Computed values

According to revPBE+D3, EuLi₂GeS₄ (No. 121) has a cell length a of 6.449 Å and a unit-cell parameter c of 7.428 Å. When EuLi2GeS4 (I-42m) is measured, a = 6.545, c = 7.696 Å (tetragonal, 173 K). According to HLE17, argyrodite Ag₈GeS₆ (r2SCAN-optimized structure) has a calculated min. direct gap of 1.22 eV. In the lab, Ag8GeS6 (Pna21) shows a band gap of 1.39 eV (single crystal, photocurrent quantum yield spectra).